BaAg2GaF8 in P-1
functional: r²SCAN
E above hull: 77 meV per atom
atomization energy per atom: 3.98 eV per atom
density: 5.30 g/cc

CuAuF4 in P-1
functional: r²SCAN
cell volume per atom: 14.0 Å³/atom

MnPd7Te2 in I4/mmm
functional: r²SCAN
DOS(EF) (with SOC): 0.53 per eV per atom

LaAu(CO3)2 in C2/c
functional: r2SCAN+SOC
valence-band spin splitting: 0.00 meV
valence-band spin-splitting coefficient α: 0.00 eV Å
magnitude of the conduction-band spin splitting: 0.00 meV
SOC-induced spin-splitting parameter α (conduction band): 0.00 eV Å

CaCoP4O12 in C2/c
functional: r2SCAN+U
rigidity modulus: 30.7 GPa
Young's modulus: 77.3 GPa
Poisson coefficient: 0.26
density: 2.97 g/cc
B: 51.0 GPa
A^U: 1.2

KMnScTe3 in Cmcm
functional: r2SCAN+rVV10 shifted to the HSE06 gap
static index of refraction (electronic only): 2.73
ε_inf: 7.47
index of refraction at 589 nm: 3.50
Δn(λ → ∞): 0.311
optical birefringence at 589 nm: 0.876
lowest photon energy with direct absorption coefficient α_dir ≥ 1 μm⁻¹: 2.03 eV

BaPt5Ga2 in Immm
functional: r²SCAN
ε2^inter(0.5 eV): 28
ε2^inter(0.75 eV): 31
ε2^inter(1 eV): 26
ε2^inter(1.25 eV): 26
ε2^inter(1.5 eV): 30
ε2^inter(2 eV): 27

ScHf3C4 in P2/c
functional: r²SCAN
worst-axis resistivity scaling figure of merit ρ0 × λ: 14.2 ×10⁻¹⁶ Ω m²